formula, space group, case, theory, remark, result
Sn₃PdAu₂, P3̄m1, -, r²SCAN+SOC, -, density of states within about 0.4 eV of the Fermi energy 0.361 states/eV per atom
MoW₃Si₈, P2/m, -, r2SCAN meta-GGA, -, density of states within about 0.4 eV of the Fermi energy 0.097 states/eV per atom
CaMg9Co2, P6/mmm, -1.6% uniaxial strain along [1-100], DFT (PBE), -, density of states within about 0.4 eV of the Fermi energy 0.742 states/eV per atom; strain energy 0.302 meV atom⁻¹; applied uniaxial stress (σ > 0 for tension) -0.645 GPa
MoWNb₂S₈, P3m1, +3% biaxial strain in the (0001) plane, PBE+D3(BJ), doubtful, density of states within about 0.4 eV of the Fermi energy 0.364 states/eV per atom
Ni₆Pd₂GeSi₇, Pm, -1.5% uniaxial strain along [010], DFT (PBEsol), -, density of states within about 0.4 eV of the Fermi energy 0.292 states/eV per atom; applied uniaxial stress (σ > 0 for tension) -1.247 GPa
ReW₃S₈, P6̄m2, at 1.5 GPa, r2SCAN meta-GGA, -, density of states within about 0.4 eV of the Fermi energy 0.232 states/eV per atom
TaV4WC6, P-6, "+1.6% biaxial strain in the (0001) plane, other dimensions held", DFT (PBE), -, density of states within about 0.4 eV of the Fermi energy 0.877 states/eV per atom
RuFe2Pt, P4/mmm, +1% biaxial strain in the (001) plane, optB88-vdW, -, density of states within about 0.4 eV of the Fermi energy 1.045 states/eV per atom; largest local magnetic moment (spin contribution) 2.509 Bohr magnetons
GaInTeSe, P2/m, at 3 GPa, WC, -, density of states within about 0.4 eV of the Fermi energy 0.368 states/eV per atom
FeSb, P63/mmc, spins ferromagnetic, WC, -, density of states within about 0.4 eV of the Fermi energy 0.896 states/eV per atom; spin polarisation near the Fermi level -35.29 %; largest local magnetic moment (spin contribution) 1.232 Bohr magnetons
TiZrGe₂Si₂, P2, -, RPBE, -, density of states within about 0.4 eV of the Fermi energy 0.371 states/eV per atom
PbSi₇C₄Ge₄, P3m1, -, DFT-LDA, -, density of states within about 0.4 eV of the Fermi energy 0.258 states/eV per atom
VNb₂ScB₄, P1, -, r²SCAN+rVV10, -, density of states within about 0.4 eV of the Fermi energy 0.418 states/eV per atom; ΔE relative to the Amm2 configuration -18.51 meV atom⁻¹
parkerite-type Bi₂Pd₃Se₂, -, +3% biaxial strain in the (010) plane, AM05, -, density of states within about 0.4 eV of the Fermi energy 0.328 states/eV per atom
Co₃Th, R3̄m, -, optB88-vdW, -, density of states within about 0.4 eV of the Fermi energy 1.454 states/eV per atom; spin polarisation near the Fermi level -8.35 %; largest local magnetic moment (spin contribution) 0.359 Bohr magnetons
V₂CdSe₄, Fd3̄m, on the lattice of CdCr2Se4, DFT (PBEsol), -, density of states within about 0.4 eV of the Fermi energy 0.818 states/eV per atom; spin polarisation near the Fermi level 97.29 %; largest local magnetic moment (spin contribution) 1.911 Bohr magnetons